Calculated properties

We ran r2SCAN+rVV10 with HSE06 band edges on substitutional Pb on the Cd site (PbCd) in wurtzite cadmium selenide and found that its zero-phonon line energy E_ZPL for capture of an electron by the defect with charge +1 is 0.93 eV, its E_rel (e⁻ capture at q = +1) is 0.28 eV, its avg. phonon energy (e⁻ capture at q = +1) is 20 meV, its Huang–Rhys factor S (lower bound, electron capture, q = +1) is 13.6, its classical barrier for nonradiative electron capture in the +1 charge state is 0.39 eV and its emission linewidth at 300 K for electron capture by the +1 charge state is 0.29 eV.